Computed values

Ga2O3 in the amorphous phase, O atom (neighbours Ga at 1.76 Å (which has 4 O), Ga at 1.84 Å (4 O), Ga at 2.31 Å (5 O); 2.77 Å from the defect) at an O vacancy (charge +2; the missing O was bonded to 3 Ga; nearest metals Ga at 2.1 Å, Ga at 2.4 Å, Ga at 3.0 Å, Ga at 3.2 Å and Ga at 3.5 Å) / HSE06 on r2SCAN geometries (remark: such values missed their lab check; a learned potential made the glass; the structure isn't a minimum in HSE06; includes a lasting rearrangement of the glass) / quadrupole coupling C_Q of ¹⁷O -4.91 MHz / field-gradient asymmetry η 0.88
cyclo[C(CH2CH2)CH(O)CHCHCHCH]_ads → cyclo[C(CH2CH)CH(O)CHCHCHCH]_ads + H_ads at the ruthenium (10-11) surface / RPBE//rev-vdW-DF2 / activation barrier from the adsorbed reactant 0.34 eV